Relaxed structures from a DFT study of W substituting for Si at the coincidence interface of tetragonal WSi2(110) with Ta-terminated WC-type TaN(0001)

They can include metastable forms and reference structures, such as a clean host or a free molecule. Learned potentials proposed many of the starting structures, and made any amorphous part.

A slab (N27Si47Ta36W25), relaxed in r2SCAN with the first 30 atoms held:
135
Lattice="9.0291 0 0 4.4596 7.8509 0 0 0 35.37" pbc="T T F"
N 3.087 0.066 13.647
N 4.555 2.67 13.633
N 7.56 2.696 13.634
N 5.983 5.327 13.565
N 9.033 5.284 13.633
N 0.057 0.073 13.676
N 6.062 0.069 13.683
N 1.55 2.692 13.656
N 3.017 5.288 13.671
Ta 4.52 4.399 15.024
Ta 7.423 4.5 14.988
Ta 6.052 7.072 15.049
Ta 6.108 1.781 15.085
Ta 9.1 1.89 15.107
Ta 10.508 4.349 15.133
Ta 9.045 6.99 15.101
Ta 3.102 1.817 15.178
Ta 12.052 7.009 15.187
Si 5.632 5.585 17.247
Si 7.836 1.638 17.416
Si 10.167 2.918 17.395
Si 5.564 3.06 17.352
Si 10.132 5.704 17.4
Si 7.736 6.951 17.38
W 1.064 0.369 17.514
W 5.571 0.404 17.495
W 7.966 4.25 17.503
W 3.317 4.338 17.486
Si 3.318 1.665 17.698
Si 12.384 6.914 17.69
W 7.556 0.931 4.647
Ta 3.045 1.83 6.512
Ta 6.036 1.825 6.508
Ta 9.085 1.825 6.508
Ta 4.519 4.423 6.507
Ta 10.566 4.422 6.513
Ta 7.545 4.482 6.478
Ta 6.065 7.025 6.48
Ta 8.993 7.026 6.481
Ta 12.04 7.023 6.512
N 7.556 2.681 7.947
N 0.045 0.071 7.951
N 3.06 0.066 7.962
N 6.07 0.069 7.952
N 1.577 2.71 8.002
N 4.5 2.71 7.997
N 3.02 5.253 8
N 6.035 5.306 7.957
N 9.04 5.306 7.961
Ta 7.542 4.425 9.344
Ta 6.014 7.051 9.349
Ta 3.046 1.81 9.37
Ta 6.051 1.815 9.359
Ta 9.07 1.816 9.363
Ta 4.533 4.431 9.359
Ta 10.549 4.431 9.371
Ta 12.038 7.042 9.368
Ta 9.034 7.05 9.355
N 0.042 0.069 10.802
N 3.062 0.07 10.803
N 6.072 0.066 10.803
N 1.539 2.683 10.815
N 4.541 2.679 10.802
N 7.556 2.681 10.791
N 3.016 5.309 10.808
N 6.031 5.307 10.782
N 9.041 5.305 10.797
Ta 3.053 1.81 12.247
Ta 6.063 1.811 12.225
Ta 9.066 1.81 12.239
Ta 4.525 4.433 12.207
Ta 7.535 4.432 12.196
Ta 10.55 4.432 12.244
Ta 9.032 7.041 12.23
Ta 6.014 7.054 12.21
Ta 12.038 7.049 12.253
Si 6.733 1.044 19.738
W 4.486 2.362 19.748
Si 2.209 3.662 19.739
Si 6.738 3.66 19.701
Si 4.469 4.965 19.726
Si 8.977 4.96 19.729
W 6.713 6.265 19.735
Si 8.947 7.579 19.743
Si 2.205 1.025 19.799
W 8.994 2.336 19.751
W 11.207 6.271 19.761
Si 4.456 7.583 19.8
W 1.105 0.381 22.025
W 5.617 0.385 22.012
Si 3.363 1.701 22.026
Si 7.873 1.701 22.016
Si 5.604 3.003 22.029
Si 10.106 3 22.02
W 3.337 4.314 22.009
W 7.851 4.311 22.008
Si 5.595 5.618 22.018
Si 10.1 5.62 22.04
Si 7.822 6.917 22.014
Si 12.335 6.922 22.034
Si 2.223 1.035 24.31
Si 6.747 1.04 24.299
W 4.483 2.352 24.265
W 8.989 2.355 24.273
Si 2.215 3.659 24.293
Si 6.736 3.661 24.293
Si 4.461 4.967 24.298
Si 8.97 4.962 24.301
W 6.712 6.266 24.273
W 11.227 6.276 24.288
Si 4.445 7.583 24.3
Si 8.958 7.583 24.292
W 1.132 0.4 26.485
W 5.617 0.391 26.518
W 3.34 4.304 26.518
W 7.854 4.313 26.533
Si 3.35 1.691 26.56
Si 7.892 1.664 26.613
Si 5.61 3.006 26.559
Si 10.109 2.996 26.589
Si 10.115 5.629 26.595
Si 5.571 5.653 26.613
Si 7.823 6.923 26.59
Si 12.362 6.936 26.622
W 4.462 2.338 28.666
W 8.975 2.348 28.736
W 6.7 6.257 28.736
W 11.238 6.282 28.729
Si 2.18 1.01 28.841
Si 2.258 3.649 28.84
Si 6.709 3.646 28.839
Si 8.953 4.952 28.833
Si 8.973 7.625 28.84
Si 6.678 1.055 28.872
Si 4.441 4.898 28.872
